Simulation summary

## V4Fe5CoAl2 (space group I4/mmm)
AM05 results
net moment: 0.2 μB/atom

## EuAgSeF (space group P4/nmm), [110] axis strained uniaxially by +3%
SOGGA results
net moment: 1.7 μB/atom

## Co<sub>2</sub>HfGa (space group P4/mmm), (001)-plane biaxial strain: +3%
WC results
net moment: 0.1 μB/atom
expt.: unstrained Co2HfGa (Heusler): saturation moment per atom 0.15 μB

## Cs<sub>2</sub>MoOBr<sub>5</sub> (space group I4mm), (001)-plane biaxial strain: +3%
mTASK results
net moment: 0.1 μB/atom

## FePt<sub>5</sub> (space group Cmmm)
SOGGA results
net moment: 0.7 μB/atom

## HfMnAu<sub>4</sub> (space group C2/m), +1.5% [010]/[100] shear strain
HSE06 results
net moment: 0.8 μB/atom

## Na<sub>2</sub>MnSnS<sub>4</sub> (space group I-4), +3% equibiaxial strain in (001), other strain components zero
PBEsol results
remark: doubtful: it relaxed to a cell whose proportions differ from the given one's by over 8%
net moment: 0.0 μB/atom

## CoAlGe (space group P4/nmm), (110)-plane biaxial strain: +1%
r2SCAN results
net moment: 0.2 μB/atom